Within DFT (PBEsol), Nb2TiMoS8 (Pm) (remark: doubtful: the cell and its end members may not have kept one structure) is found to have an energy of mixing from NbTiS4 and NbMoS4 in the Pmn21 structure of 12.20 meV/atom.